Computed values

* Ta₃Nb₃AsP₅ (No. 8): PET-OMat-S (machine-learned potential) v_t (polycrystal) 3.473 km/s, Debye temperature Θ_D from the average sound velocity 453.4 K
* Cd₂SnSiO₆ (No. 146): MACE-MPA-0 (machine-learned potential) v_t (polycrystal) 2.984 km/s, Debye temperature Θ_D from the average sound velocity 437.6 K
* ZnCdTi₂O₆ (No. 146): SevenNet-0 (machine-learned potential) v_t (polycrystal) 2.862 km/s, Debye temperature Θ_D from the average sound velocity 426.2 K
* Al₅GaN₄P₂ (No. 157): DFT (PBEsol) v_t (polycrystal) 4.721 km/s, Debye temperature Θ_D from the average sound velocity 658.3 K